Computed values

r2SCAN molecular dynamics gives the recoil ejection of O from the surface of Ru(0001), with a quarter layer of O in hcp hollows (2×2) (1.01 nm² slab at 0 K, outermost O with 3 bonds to substrate Ru, launched at 6.322 eV along the outward normal, single run) a peak magnitude of the restoring force acting on the O recoil of 4.71 eV/Å, an outward normal displacement of O at peak force of 0.89 angstrom, an angle between the flight direction and the surface normal as the O comes clear of 2 °, an E_∥ of O as it clears the surface of 0.00 eV, an E_kin of the slab at the instant the ejected O clears the surface of 0.17 eV and a maximum substrate atom displacement at the moment of O escape of 0.14 angstrom.